DFT results

| Compound | Space group | System | Method | Remark | Result |
|---|---|---|---|---|---|
| orthorhombic nickel monosilicide (NiSi) | Pmmn, no. 59 | (010) surface, 11.5 Å thick | GGA-PBEsol | - | density of electronic states g(E) within roughly 0.2 eV on either side of the Fermi level 0.353 states/eV per atom |
| tetragonal Lu<sub>2</sub>VAsO<sub>8</sub> | I-4m2, no. 119 | - | GGA-PBEsol | - | E<sub>form</sub> -2.73 eV/atom |
| hexagonal TaMo<sub>3</sub>S<sub>8</sub> | P-6m2, no. 187 | substitutional P impurity at the S site (site 1 of 4), substituted fraction x = 1/24 | PBE+D3(BJ) | - | substitution energy E<sub>sub</sub> 2.20 eV |
| AgTeSe2 | I4/mmm | - | r2SCAN+D4 | doubtful | density of electronic states g(E) within roughly 0.4 eV on either side of the Fermi level 0.460 states/eV per atom |
| BaCaAu2Si2 | Pmm2 | - | GGA-PBEsol | - | density of electronic states g(E) within roughly 0.4 eV on either side of the Fermi level 0.564 states/eV per atom |
| (001) CsGaS<sub>2</sub>-mC16 surface | - | 13.8 Å thick | PBEsol+D3 | - | E<sub>vac</sub> − E<sub>CBM</sub> 2.24 eV |
| CuPt-ordered InGaAs2 | R3m | - | GGA-PBEsol | doubtful: it includes the strain energy of another functional's geometry | E<sub>form</sub> -0.22 eV/atom |
| (11-20) rhombohedral Be<sub>3</sub>ZnS<sub>2</sub>Se<sub>2</sub> surface | R3m, no. 160 | 7.2 Å thick | GGA-PBEsol | - | calculated band gap 2.46 eV |
| rhombohedral MgZn<sub>4</sub>O<sub>5</sub> | R3m, no. 160 | neutral O-site vacancy (site 2 of 5), 30 atoms per supercell, pure elements as reference | GGA-PBE | - | E<sub>f</sub> 4.19 eV |
| trigonal In<sub>6</sub>PAs<sub>3</sub>Sb<sub>2</sub> | P3m1, no. 156 | neutral P-on-As antisite defect (site 3 of 3), calculated in a cell of 36 atoms | GGA-PBE | - | average outward relaxation of the first-neighbor shell around the defect -0.068 Å; maximum change in position of a host atom 0.069 Å |
| (001) orthorhombic platinum silicide surface | Pnma, no. 62 | 5.9 Å thick | r²SCAN | - | density of electronic states g(E) within roughly 0.2 eV on either side of the Fermi level 0.499 states/eV per atom |
| monoclinic AlGaV<sub>2</sub>Se<sub>8</sub> | C2, no. 5 | - | r²SCAN | doubtful | m<sub>h</sub>* (harmonic average over directions) 0.560 m_0 |
| (100) monoclinic VMoNi<sub>4</sub> surface | C2/m, no. 12 | 6.3 Å thick | GGA-PBE | - | density of electronic states g(E) within roughly 0.2 eV on either side of the Fermi level 0.934 states/eV per atom |
| WRuO4 | Cmmm | - | GGA-PBE | - | E<sub>form</sub> -1.53 eV/atom |
| monoclinic Cd<sub>5</sub>ZnO<sub>6</sub> | C2/m, no. 12 | - | GGA-PBE | - | E<sub>form</sub> -1.02 eV/atom |
| orthorhombic TiNbP<sub>2</sub> | Imm2, no. 44 | - | GGA-PBE | without LO-TO splitting | top zone-centre optical mode 373 cm⁻¹ |